Simulation summary

| Crystal | Case | Functional | Remark | log₁₀ of the equilibrium fractional surface coverage of the undissociated molecule at 250 °C, reactions excluded |
|---|---|---|---|---|
| amorphous SiO2 with 4.1 OH per nm² | bis(tert-butylimido)bis(dimethylamido)molybdenum adsorbed on a full inhibitor layer of butylphosphonic acid (bound by BuPO3H2 + OH* → PC4H10O3* + H2O; 3.4 per nm²), less one molecule per cell,, 1.45 nm² cell, gas at 10 Pa | transition-state theory on optB88-vdW//r2SCAN+rVV10 | not checked against measurements; one patch of a glass that a learned potential made; the slab has a lower form; with estimated vibrations | -1.5 |